Formula; Method; Adsorption energy of the last O atoms [eV]; Mean O adsorption energy [eV]
oxygen on Ru(0001), after 1 L of O2 at 450 K; PET-MAD (a learned potential); -3.63; -3.60